the reaction TiI4* → TiI3* + I* on Al-terminated Al3Ti(110) precovered with 17.9 Ti per nm², 1.4 nm² cell by r²SCAN+rVV10//rev-vdW-DF2 (remark: the same calculation in rev-vdW-DF2 missed its lab check on clean surfaces' barriers; may include the slab's own magnetism; the program warned about an electronic state; the top lies below the separated reactants or products) → ETS relative to the gas-phase reactant -7.67 eV, transition-state destabilization relative to the clean surface, both energies referenced to the gas (positive = less stable) -5.04 eV